Within PBE0-D3(BJ)//ωB97X-D3(BJ), the gas-phase dissociative electron attachment e⁻ + MoO2(NEt2) → MoO2 + NEt2⁻ (remark: not checked against measurements) is found to have a thermochemical threshold E<sub>th</sub>(0 K) of 3.21 eV.

Within scalar-relativistic Hartree-Fock, a neutral Li atom interacting with a neutral Xe atom in vacuum (ΔE = E<sub>pair</sub> − ΣE_atom, lowest electronic state identified) (remark: not checked against measurements) is found to have an interaction potential at an internuclear distance of 0.8 Å of 99.84 eV, an interaction potential at an internuclear distance of 0.9 Å of 67.99 eV, an interaction potential at an internuclear distance of 1 Å of 48.09 eV, an interaction potential at an internuclear distance of 1.1 Å of 34.85 eV, an interaction potential at an internuclear distance of 1.2 Å of 25.51 eV and an interaction potential at an internuclear distance of 1.3 Å of 18.67 eV.

wurtzite GaN with Mg on 8.33% of the cation sites and Nb on 4.17% of the cation sites (stress-free, one quasi-random Ga42Mg4Nb2N48 cell) was studied in DFT (r2SCAN) (remark: not checked against measurements), where its a-axis length equals 3.210 Å and its unit-cell dimension along the c axis equals 5.202 Å.

Within r2SCAN+rVV10, the etch step (*Si)2(*SiCl)SnCl + Cl2(g) → (*Si)(*SiCl)SnCl2 + *SiCl (Cl2 breaking the Sn-Si back bond; Sn in place of the reacting Si atom) on Cl/Si(100)-(2×1) with Cl-Si-Si-Cl dimers (in-plane cell area of 1.18 nm²) is found to have a ΔZPE‡ (relative to the adsorbed state) of -0.01 eV, a transition-state ZPVE relative to that of the separated reactants of 0.00 eV, a ΔE<sub>ZPE</sub> of adsorption into the pre-reaction state of 0.01 eV and a zero-point term in the energy of reaction, referenced to the separated reactants of 0.03 eV.

a neutral Cl atom interacting with a neutral Cu atom in vacuum (CM-frame energies, classical scattering off the repulsive wall of the lowest electronic state found) was studied in scalar-relativistic MP2 (remark: not checked against measurements), where its transport cross section at 100 eV equals 2.97 Å², its transport cross section at 300 eV equals 1.80 Å², its transport cross section at 1000 eV equals 0.964 Å² and its transport cross section at 3000 eV equals 0.459 Å².

A vacancy–fluorine defect pair (Va<sub>Si</sub>–F<sub>C</sub>) in 4H-carborundum (hexagonal C site plus cubic (k) Si site, M(q = 0) = 1 μ_B, M(q = -1) = 0 μ_B) was studied in DFT (r2SCAN) (remark: this method missed its lab check), where its (0/−) defect level above the top of the valence band equals 1.70 eV and its (0/−) defect level below the bottom of the conduction band equals 0.91 eV.

an oxygen vacancy in an O-excess (1.1 nm⁻²) stack of amorphous SiO<sub>2</sub> between Ru(0001) electrodes (interface 2, a-SiO<sub>2</sub> side, 10.3 Å from the electrode's surface plane, site bonded to 2 Si, 10.5×10¹³ /cm²) was studied in LAK (remark: one site in one model), where its defect charge state q at the Fermi level of the electrode equals 0.00 e and its number of electrons the electrode gains from the defect, from Bader analysis equals 0.00.

Within ωB97M-V//ωB97X-D3(BJ), the reactant-side complex on the gas-phase pathway from MoCl<sub>5</sub> + SiH<sub>3</sub>NHSiH<sub>3</sub> to Mo(N(SiH<sub>3</sub>)<sub>2</sub>)Cl<sub>4</sub> + HCl (doublet; second reactant: a molecular model of an imide bridge; surface modeled: silicon nitride) (remark: not checked against measurements) is found to have a ΔH_298 with respect to the isolated reactants of -63.2 kJ mol⁻¹.

Within PBEsol (partly with r2SCAN force constants) + T-matrix, a germanium-on-silicon substitution in β-trisilicon tetranitride (q = -2, off-site relaxation to a geometry resembling Ge_i + neighboring vacancy) (remark: not checked against measurements; the defect's scattering is probably a little low; a weak resonance can come from the cell's size; this method makes the pure crystal's conductivity far too high) is found to have a resonant frequency of phonon–defect scattering of 3.8 THz.

Within HSE06 + one-dimensional multiphonon theory, a rhenium-on-hafnium substitution in monoclinic hafnium(IV) oxide (space group P2<sub>1</sub>/c) (spin magnetic moments of 0 and 1 μB in charge states -3 and -4, respectively, metastable in charge state -3) (remark: one charge is never the lowest (negative U); a lower electronic state was found; the repulsion is overstated; such values missed their lab check badly, and real capture can be far faster) is found to have a direct nonradiative multiphonon electron capture cross section at T = 300 K, initial charge state -3 of 1.7e-21 cm², a direct nonradiative multiphonon electron capture cross section at T = 150 K, initial charge state -3 of 2.5e-23 cm², a direct nonradiative multiphonon electron capture cross section at T = 450 K, initial charge state -3 of 1.3e-20 cm², a direct multiphonon electron capture coefficient at 300 K for the defect in charge state -3 of 1.6e-14 cm³/s and a thermal activation energy of σ<sub>n</sub> near 300 K, electron capture at q = -3 of 0.14 eV.

A chromium-on-aluminum substitution in corundum (aluminum(III) oxide) (charge state 0, total spin 3/2, approximate point group C3) was studied in hybrid DFT (HSE06), where its total spin population on the Al atoms equals 0.03 electrons, its total spin population on the Cr atoms equals 2.82 electrons and its total spin population on the O atoms equals 0.15 electrons.

Within r2SCAN+rVV10, a shorted MIM structure with ruthenium-terminated RuAl(001) plates and a (001)-oriented P4mm BaTiO<sub>3</sub> insulator (16 cation planes thick, ending in TiO2 below and BaO above, CsCl-type RuAl strained to fit the film, abrupt single-domain model) (remark: not checked against measurements; the electrode is strained by up to 5.9%; carriers spilled into the film in r2SCAN+rVV10, so barriers and fields reflect a pinned band edge, not the interface; such voltages were far off in lab checks, mostly with the wrong sign) is found to have a top-minus-bottom electron barrier asymmetry at D = 0, expressed as a voltage of -0.48 V.

An O atom (bonded to 2 Ga and 1 Zn; 3.12 Å from the defect) at an O vacancy (charge +2; the missing O was bonded to 1 Ga and 2 Zn; nearest metals Zn at 1.9 Å, Ga at 2.4 Å, Zn at 2.5 Å, Ga at 2.8 Å and Zn at 3.6 Å) in amorphous indium gallium zinc oxide with an atomic ratio of In:Ga:Zn = 1:3:6 was studied in DFT (r2SCAN) (remark: such values missed their lab check; a learned potential made the glass), where its ¹⁷O quadrupole coupling constant (C_Q) equals 4.86 MHz and its quadrupole asymmetry parameter η equals 0.16.

Within ωB97M-V/SMD//B3LYP-D4, the second transition state in the aqueous oxidation of the Si-Si bond of Si(OSiH3)(SiH3)2-SiH3 (a cluster model of silicon under its native oxide) by peracetic acid (3 further explicit waters, etchant at 1 mol/L, multistep oxidation; at this point: Si-O forms, Si-Si breaks, O-O breaks and H transfer) is found to have a Wiberg bond index (WBI) for the Si-Si bond to the departing group of 0.78, an intrinsic atomic orbital (IAO) charge on the Si center of 0.72 e and a q<sub>IAO</sub>(leaving Si) of 0.33 e.

Hdmap adsorbed on Ni/Si-terminated NiSi(010) (axes b < a < c) (Hdmap: 1-dimethylamino-2-propanol) was studied in optB88-vdW//rev-vdW-DF2 (remark: the same calculation in rev-vdW-DF2 missed its lab check), where its E<sub>ads</sub> (negative if bound) equals -1.41 eV and its E<sub>form</sub> using CH<sub>4</sub>, H<sub>2</sub>O, NH<sub>3</sub> and H<sub>2</sub> gases as references equals 3.07 eV.

Within r2SCAN on r2SCAN+rVV10 geometries, an O atom (in C5MoO5; bonded to C; one of 5 alike) of reacted Mo(CO)6 (split into C5MoO5 (on Ge) and CO (on Ge)) on clean Ge(100)-p(2×2) surface with asymmetric dimers (coverage 0.78 × 10¹⁴ cm⁻²) (remark: other products may be lower) is found to have a net Bader charge of the oxygen atom in the ground state of -1.16 e and a spread of the O 1s initial-state shifts across like atoms (highest minus lowest) of 0.34 eV.

the reaction AlI* → Al* + I* on Al-terminated θ-CuAl2(001) was studied in harmonic transition-state theory on rev-vdW-DF2 (remark: this method missed its lab check on barriers), where its log10 k<sub>fwd</sub> (s⁻¹) at 200 °C equals 11.4, its log10 k<sub>fwd</sub> (s⁻¹) at 300 °C equals 11.5, its log10 k<sub>fwd</sub> (s⁻¹) at 400 °C equals 11.6, its log₁₀(k_−1/s⁻¹), reverse step, per site with θ = 1 for each reacting adsorbate, T = 300 °C equals 9.6 and its log10 of the reaction probability per gas-surface collision at 300 °C equals 0.0.

the gas-phase dissociative electron attachment e⁻ + GaH2(NEtMe) → GaH(NEtMe)⁻ + H was studied in ωB97M-V//ωB97X-D3(BJ) (remark: not checked against measurements), where its thermochemical threshold E<sub>th</sub>(0 K) equals 2.11 eV.

Within DFT-PBEsol, tetragonal HfO<sub>2</sub>:Al,Ta (P42/nmc, 6.25% Al and 6.25% Ta relative to all cations) (epitaxial constraint: polar phase (001), biaxial strain +2%, orientation of lowest energy for this phase, 1 SQS, Hf<sub>28</sub>Al<sub>2</sub>Ta<sub>2</sub>O<sub>64</sub>) (remark: not checked against measurements; the tetragonal cell is distorted, and is tetragonal only on average) is found to have an ε<sub>∞</sub> (mean) of 4.98.

The band of the antisymmetric C-H stretch of CH3 bonded to C (2 modes per cell) at the reacting site after the step O-H* + Si(nPr)(OMe)3 → O-Si(nPr)(OMe)2* + MeOH on amorphous SiO<sub>2</sub> slab bearing 4.1 OH per square nanometer of surface (simulation cell of 1.5 nm²) was studied in r2SCAN+rVV10 (remark: such values missed their lab check in r2SCAN+rVV10; one small patch, and a learned potential made the glass; the product may have lower forms), where its min. harmonic freq. in the band equals 3090 cm^-1 and its position of the band's highest-lying mode in the harmonic approximation equals 3095 cm^-1.

Within LAK on r2SCAN geometries, an O atom (bonded to 2 In and 1 Zn; 3.56 Å from the defect) at an O vacancy holding two H (charge +2; as one H on metal and a hydroxyl; the missing O was bonded to 2 In and 2 Zn; nearest metals In at 2.2 Å, In at 2.6 Å, Zn at 2.7 Å, Zn at 3.0 Å and In at 3.8 Å) in amorphous indium gallium zinc oxide with an atomic ratio of In:Ga:Zn = 2:1:2 (remark: such values missed their lab check; a learned potential made the glass; the structure isn't a minimum in HSE06) is found to have a ¹⁷O quadrupole coupling constant (C_Q) of 5.37 MHz.

the reaction Al(acac)(CH3)* → Al(acac)* + CH3* on Mo(111) (acac: acetylacetonate) was studied in rev-vdW-DF2 (remark: this method missed its lab check), where its activation energy from the adsorbed reactant equals 0.63 eV.

Within r2SCAN on PBEsol geometries, W_i at the pure screw dislocation, b = (1/2)⟨111⟩, in cubic wolfram (space group Im-3m) (slip vector 1/2⟨111⟩, line sense along ⟨111⟩, one defect per 8.2 Å of dislocation length) (remark: this method missed its lab check; may not be converged with the cell's size) is found to have an E<sub>b</sub> to the dislocation, positive if attractive of 3.57 eV.

Within transition-state theory on rev-vdW-DF2//r2SCAN+rVV10 (no better than guessing on published processes), the initial uptake of (ethylcyclopentadienyl)(pyrrolyl)ruthenium with no inhibitor on uncovered Cu(111) compared with a SiOCH surrogate, methylated amorphous SiO<sub>2</sub> carrying 2.8 Si-bound CH<sub>3</sub> and 1.4 OH per nm² (p<sub>precursor</sub> = 10 Pa) (remark: this method missed its lab check on sticking probabilities; first steps on ideal surfaces, not a film's selectivity; one patch of a glass that a learned potential made; the limits are for a further step that takes 1 s or no time; the slab may have a lower form; this approach missed its lab check on selectivity; uptake on Cu(111) may be too high) is found to have a lower bound on the uptake rate on Cu(111) relative to that on SiOCH at 150 °C, as log10 of 3.6, a lower bound on the uptake rate on Cu(111) relative to that on SiOCH at 250 °C, as log10 of 2.2, a lower bound on the uptake rate on Cu(111) relative to that on SiOCH at 350 °C, as log10 of 1.4, an upper bound on log10 of the uptake-rate ratio, Cu(111) to SiOCH, at 150 °C of 12.8, an upper bound on log10 of the uptake-rate ratio, Cu(111) to SiOCH, at 250 °C of 4.7 and an upper bound on log10 of the uptake-rate ratio, Cu(111) to SiOCH, at 350 °C of 3.4.